Calculated properties

According to transition-state theory on rev-vdW-DF2//r2SCAN+rVV10 (no better than guessing on published processes), the initial uptake of bis(ethylcyclopentadienyl)ruthenium after the inhibitor acetylacetone (enol) (100 Pa; a layer with a one-molecule gap in each cell wherever it stays) on bare Co(0001) versus methylated amorphous SiO2 (a model of SiOCH), with 2.8 Si-CH3 and 1.4 OH per nm² (precursor at 10 Pa) (remark: this method missed its lab check on sticking probabilities; first steps on ideal surfaces, not a film's selectivity; one patch of a glass that a learned potential made; the slab may have a lower form; this approach missed its lab check on selectivity; uptake on Co(0001) may be too high; uptake on SiOCH may be too high) has an orders of magnitude by which uptake on Co(0001) is faster than on SiOCH at 250 °C of 13.8 and an orders of magnitude by which uptake on Co(0001) is faster than on SiOCH at 350 °C of 10.9.